| Formula | Case | Functional | Remark | Net spin on all the Al atoms [electrons] | Net spin on all the Ca atoms [electrons] | Net spin on all the H atoms [electrons] | Net spin on all the N atoms [electrons] |
|---|---|---|---|---|---|---|---|
| 2H-AlN | Ca_Al-H_i, spin-1/2 center with charge -1, near-Cs symmetry | r²SCAN on HSE06 geometries | this charge is never the stable one | 0.07 | 0.00 | 0.48 | 0.45 |